rhombohedral Au4Sn5 (R3m) | r2SCAN+rVV10 | width of the spectral range with hyperbolic behavior 0.00 eV | chroma C* 1 | CIELAB L* 92 | a* (redness/greenness) -1 | color coordinate b* 1 | minimum plasma energy over polarizations 6.31 eV
orthorhombic Mg2Pb (Pnma) | r2SCAN meta-GGA | width of the spectral range with hyperbolic behavior 0.00 eV | chroma C* 2 | CIELAB L* 85 | a* (redness/greenness) -1 | color coordinate b* -2 | minimum plasma energy over polarizations 3.06 eV
tetragonal LuCd2Sn (P4/mmm) | r2SCAN+rVV10 | width of the spectral range with hyperbolic behavior 0.00 eV | chroma C* 5 | CIELAB L* 87 | a* (redness/greenness) -1 | color coordinate b* 5 | minimum plasma energy over polarizations 5.36 eV
tetragonal BaHg3Te (P4/nmm) | r2SCAN meta-GGA | width of the spectral range with hyperbolic behavior 0.00 eV | chroma C* 4 | CIELAB L* 68 | a* (redness/greenness) 2 | color coordinate b* -3 | flat-surface solar absorptance 63 %